thermal ALD cycle Co(CO)₃(NO) / purge / HCOOH / purge for Co on Co(0001), doses: 10 Pa for 2 s then 100 Pa for 10 s, with 5 s purges; a mean-field microkinetic model on optB88-vdW//rev-vdW-DF2 (worse than guessing on published processes) (remark: this model missed its lab check; the model has no sink for the precursor's carbon, so any that stays limits growth; unlimited, CVD-like growth from an endless supply of gas, with solid CoN (which is unstable to its elements at 300 °C, and so stands for an impure film) favoured); net Co GPC at 200 °C 0.31 atoms/nm²